First-principles data

PBE+D3(BJ) run on BiGaSe₂Te (R3m, rhombohedral) finished: E_form = -0.3 eV atom⁻¹